formula	system	method	remark	E_elec(S = 3/2) − E_elec(S = 1/2) [eV]
gaseous Sb(SiMe3)⁺	doublet, rearranged, cation of: (trimethylsilyl)antimony	r2SCAN-D4//ωB97X-D3(BJ)	-	0.25
gaseous Cr(CO)5⁺	doublet, cation of: pentacarbonylchromium	r2SCAN-D4//ωB97X-D3(BJ)	a ground state's spin is unsure	0.26